When Si at the Σ5 (001) twist grain boundary in fcc Cu (one solute atom per 0.64 nm²) is calculated with GGA-PBEsol (remark: the same calculation in r2SCAN missed its lab check), the lowest segregation energy, referenced to a substitutional site in bulk Cu (negative values favour segregation) is -0.15 eV.